First-principles data

Task: estimate the r2SCAN meta-GGA result for a near-interface Ge dangling bond (back-bonds to 2 Ge, 1 O) with its Ge replaced by Sb, HfO2 on Ge(001) (0.3 Å from the bottom HfO2/Ge(001) interface (interface 2), on the Ge side) (remark: one site in one model; one charge is only metastable; includes a wider rearrangement of the stack; the same calculation in HSE06 missed its lab check).
Answer: -1/-2 trap level above the germanium valence band edge 1.01 eV

Q: What does HSE06 hybrid DFT give for an O vacancy with added H and F near the interface of GeO2 on Ge(001) (0.4 Å into the amorphous GeO2 from interface 1) (remark: one site in one model; one charge is only metastable; this method missed its lab check)?
A: The +2/+1 trap level above the germanium valence band edge is 1.04 eV and the +1/0 trap level above the germanium valence band edge is -0.99 eV.